DFT results

ωB97X-D3(BJ) run on gaseous SbCl3(NMe3)⁺, doublet, in loosely held pieces, cation of: trichloro(trimethylamine)antimony finished: shortest d(Sb–Cl) = 2.331 Å, Sb–N distance = 4.453 Å